First-principles data

compound, symmetry, system, functional, remark, result
Au8Ag, I4/mmm, "(110) surface, 6.1 Å film", r2SCAN meta-GGA, doubtful, density of states within about 0.2 eV of the Fermi level 0.318 states/eV per atom
In1 N2 Ti4 Zn1, #187, "neutral Ti self-interstitial (Ti_i), vs. pure elements, 32 atoms/cell", HSE06 hybrid DFT, doubtful: it includes the strain energy of another functional's geometry, formation energy 1.3 eV
F2 O6 P2 Ti1, #147, -, HSE06+D3, -, lattice constant a 5.140 Å; lattice constant c 6.264 Å; density 2.825 g/cm³; mean distance to the nearest neighbour 1.548 Å; mean spacing of the layers 6.264 Å
alpha-TeO2, -, "Ir on the Te site (IrTe), 1 out of 8", HSE06 hybrid DFT, doubtful, calculated gap between filled and empty levels 1.236 eV
Fe3 Ni1 Pt2 (110), #123, film thickness 7.5 Å, HISS, -, density of states within about 0.2 eV of the Fermi level 0.271 states/eV per atom; spin polarisation near the Fermi level -14.68 %; largest spin moment on one atom 3.554 μB
MnAg6Pt2, Immm, -, r2SCAN meta-GGA, -, calculated band gap 0.0 eV
Li2H8AsPC2O6, #4, -, r2SCAN+D3(BJ), -, calculated band gap 5.7 eV
BaIr2BAs, I4mm, -, r2SCAN meta-GGA, -, calculated band gap 0.0 eV
ScNbPd6, P4/mmm, -, MS1, -, density of states within about 0.4 eV of the Fermi level 0.400 states/eV per atom
Ce1 Co1 Ge3, -, "(100) surface slab, thickness ≈ 11 Å, Y substituted for the outermost Ce", SOGGA, doubtful, density of states within about 0.2 eV of the Fermi level 0.997 states/eV per atom; spin polarisation near the Fermi level 28.00 %
Ge1 Pt3 Si2 Ti3, #44, "neutral Ge monovacancy (VGe), 36-atom simulation cell", HISS, doubtful, net spin moment of the cell 2 μB
Cu6 Pt5 Zn1, #71, "neutral Cu-on-Pt antisite (CuPt) (site 2 of 3), 36-atom simulation cell", r2SCAN meta-GGA, -, mean outward shift of the defect site's first shell of neighbours -0.031 Å; largest shift of a host atom 0.067 Å